tetragonal TlPbOF (P4/nmm, No. 129) was studied in r2SCAN+rVV10, where its magnetic moment equals 0.00 Bohr magnetons per atom.